First-principles data

## a-InGaZnO4 (low density, 4.75 g/cc), O atom (bonded to 2 Ga and 1 Zn at 1.85 to 1.91 Å), no defects, quench #6
LAK on r2SCAN geometries results
remark: such values missed their lab check; a learned potential made the glass
NQCC C_Q for ¹⁷O: 5.54 MHz